- antipolar Pbca-Hf0.5Zr0.5O2 with 6.25% of the host cations replaced by titanium, clamped to the polar phase's (001) plane at -2% biaxial strain, in its own lowest orientation, one quasi-random Hf15Zr15Ti2O64 cell: DFT-PBEsol (remark: not checked against measurements) minimum pseudocubic lattice parameter 4.914 Å, median of the three pseudocubic lattice parameters 5.129 Å, maximum pseudocubic lattice parameter 5.219 Å
- the reaction CH2OH* → CH2* + OH* on Ir(211): optB88-vdW//rev-vdW-DF2 (remark: not checked against measurements) energy of reaction with all species adsorbed separately -0.85 eV
- Mo3B2 (space group P4/mbm, no. 127): RPBE + Boltzmann transport (remark: the same calculation in r2SCAN missed its lab check) phonon-limited electrical resistivity along a at 673 K 51.6 μΩ·cm, c-axis phonon-limited resistivity at 673 K 80.4 μΩ·cm, directionally averaged electron-phonon resistivity at 673 K 58.6 μΩ·cm
- hydroxylated rutile SnO2(110), with 4.7 terminal OH and 4.7 bridging OH per nm², after replacing 0.8 OH per nm² by Cl, reaction OH(surface) + 1/2 Cl2(g) → Cl(surface) + 1/2 O2(g) + 1/2 H2(g), 1.29 nm² cell: HSE06//r²SCAN+rVV10 (remark: not checked against measurements; sensitive to the slab's thickness) average reaction energy from zero to this coverage 1.25 eV
- step in which adsorbed NH3 and adsorbed O react to give adsorbed NH2 and adsorbed OH on Al/Ni-terminated NiAl(110): RPBE//rev-vdW-DF2 (remark: not checked against measurements) energy of reaction with all species adsorbed separately 0.60 eV
- Si(001)-(2×1) surface terminated with hydrogen except at the reaction site, band of the antisymmetric Si-H stretch of SiH2 bonded to two Si (one mode per cell) at the reacting site after the step Si2H6(g) → Si2H5* + H* (at the two atoms of one dimer (bare Si and bare Si)), 2.4 nm² cell: DFT-PBEsol (remark: not checked against measurements; the product may have lower forms; rough, from few k-points) IR intensity per cell summed over both in-plane directions 40 km/mol
- bare Mo(110), inhibitor layer of tris(dimethylamino)(methyl)silane (bound by SiMe(NMe2)3 → SiC5H15N2* + C2H6N*), 1.54 nm² cell, 0.7 molecules per nm²: r²SCAN+rVV10 work function 3.45 eV
- non-crystalline In2O3, O atom (bonded to 3 In; 3.18 Å from the defect) at an O vacancy holding one H (charge -1; as H on metal; the missing O was bonded to 3 In; nearest metals In at 1.4 Å, In at 1.9 Å, In at 2.3 Å, In at 3.1 Å and In at 3.8 Å): HSE06 on r²SCAN geometries (remark: such values missed their lab check; a learned potential made the glass; metals trap two of the electrons, and in HSE06 such forms are almost never as stable as charge +1) ¹⁷O quadrupole coupling constant (C_Q) 4.75 MHz
- reaction Rh(CH2CHCH2)3(g) + 6 chd(g) → Rh(s) + 6 C6H6(g) + 3 CH3CHCH2(g) + 9/2 H2(g), chd: 1,3-cyclohexadiene: ωB97M-V with measured sublimation enthalpies (remark: this method missed its lab check) change in enthalpy on reaction, ΔH, at 298 K -3.97 eV
- gas-phase reaction TeH(OtBu) → Te + tBuOH: ωB97M(2)//PBE0-D3(BJ) (remark: not checked against measurements; the products need a change of spin) enthalpy of activation at 298 K (one step) 156.8 kJ mol⁻¹
- amorphous HfO2 with 6.7 OH per nm², reaction O-H* + O-Hf(NEtMe)3* → (O)2Hf(NEtMe)2* + HNEtMe (later ligand exchange; following O-H* + Hf(NEtMe)4 → O-Hf(NEtMe)3* + HNEtMe; the grafted Hf is bonded to two O and one OH of the surface), 1.19 nm² cell: r²SCAN+rVV10 (remark: not checked against measurements; one patch of a glass that a learned potential made) overall reaction energy to separated products, best site found 0.62 eV, reaction energy ΔE before by-product desorption, products adsorbed -0.16 eV
- NiCl2 (10-14) surface, reaction Ni* + 2 Cl* + C2H6(g) → Ni vacancy + NiCl(C2H5)(g) + HCl(g) at a top Ni atom (originally bonded to 5 Cl), 1.44 nm² cell: HSE06-D3(BJ)//r²SCAN+rVV10 (remark: r2SCAN+rVV10 missed its lab check on which materials etch; another spin state is close in energy) overall energy of reaction per atom etched 5.20 eV
- surface reaction SiBr2Cl(a) → SiBrCl(a) + Br(a) on the Si termination of hexagonal MoSi2(10-11): rev-vdW-DF2 (remark: this method missed its lab check; the surface itself rearranges) activation energy (E_a) relative to the adsorbed reactant state 0.13 eV
- W (tungsten) (space group Im-3m, no. 229), interstitial fluorine atom at the 1/2⟨111⟩ screw dislocation, Burgers vector 1/2⟨111⟩, line along ⟨111⟩, one defect per 8.2 Å of line: r²SCAN on PBEsol geometries (remark: this method missed its lab check) defect–dislocation binding energy, positive for attraction 1.52 eV
- a vacancy of Ti in free-standing monolayer TiS3: DFT-HSE06 (remark: the same atoms are lower as another defect; such values missed their lab check) (0/-) thermodynamic transition level above the valence band edge 0.95 eV, (0/-) thermodynamic transition level below the conduction band edge 0.14 eV, Fermi-level position of the 0/-1 charge-state transition, with the vacuum level as zero -4.82 eV
- CO adsorbed at the Ni-terminated (100) face of δ-Ni2Si, with axes b < a < c: RPBE//rev-vdW-DF2 (remark: the same calculation in rev-vdW-DF2 missed its lab check) E_ads (negative if bound) -1.50 eV, formation energy referenced to gas-phase CH4, H2O and H2 1.21 eV